| formula | symmetry | system | functional | remark | result |
|---|---|---|---|---|---|
| free-standing (101) slab of polar orthorhombic (Pca21) ZrO2 with 8 cation layers | - | polar axis along c, 1 NH3 adsorbed on each surface per 37 Å² cell | r2SCAN on r2SCAN+rVV10 geometries | not checked against measurements; includes the effect of the field from its faces' net charge; it may have no barrier to the lower form; only metastable | slab energy in excess of the bulk crystal and free NH3 at 0 K, divided by the total area of both surfaces 1.273 J/m2; energy with respect to the bulk monoclinic (P21/c) phase and isolated NH3 at 0 K 418.3 meV per cation; average adsorption energy E_ads per NH3 molecule, referenced to the clean slab (negative if favourable) -1.453 eV |
| C15 YIr2 | - | r2SCAN-relaxed structure | r2SCAN | - | average carrier speed at the Fermi level 3.32 ×10⁵ m/s |
| 4H-SiC | P6_3mc | substitutional In on the Si site (In_Si), 4H polytype, charge 0, spin 1/2, on the hexagonal site of Si, about C1 symmetry, nucleus: In with 4 C at 2.10 to 2.18 Å, part of the defect, 2.18 Å from the atom with the most spin | DD-PBE0 on HSE06 geometries | the isotropic part lacks core polarization | isotropic part of the ¹¹⁵In hyperfine interaction -233 MHz; anisotropic ¹¹⁵In hyperfine interaction constant b (A∥ = a + 2b) 61.4 MHz |
| HN(CH3)2* → N(CH3)2* + H* on the Mo/N-terminated β-Mo2N(001) surface | - | - | r2SCAN+rVV10//rev-vdW-DF2 | the same calculation in rev-vdW-DF2 missed its lab check | intrinsic activation energy of the surface step, from the adsorbed reactant 1.09 eV; transition-state level on the energy profile, with the gas-phase reactant as zero -0.54 eV |
| hydroxylated β-Ga2O3(010) (starting terminal/bridging OH = 5.8/5.8 nm⁻²) with Br substituting for OH at a coverage of 0.7 Br nm⁻² | - | 1.37 nm² supercell | rev-vdW-DF2//r2SCAN+rVV10 | - | E_vac(modified) − E_vac(unmodified), each relative to the potential deep in the slab 0.31 eV |
| reaction TaBr5* + AlH2* → TaBr4* + AlH2Br* on the Al-terminated Al3Ta(110) surface | - | - | optB88-vdW//rev-vdW-DF2 | the same calculation in rev-vdW-DF2 missed its lab check; only an estimate, as no saddle converged; the top lies below the separated reactants or products | activation barrier from reactants adsorbed at infinite separation -0.02 eV |
| ScCd7 | Cmcm | r2SCAN-relaxed structure, a < c < b | LAK | - | average carrier speed at the Fermi level 6.79 ×10⁵ m/s |
| gas-phase electron-impact dissociative ionization Sb(CF3) + e⁻ → CF3⁺ + Sb + 2e⁻ | - | - | r2SCAN-D4//ωB97X-D3(BJ) | not checked against measurements | thermochemical threshold at 0 K 11.08 eV |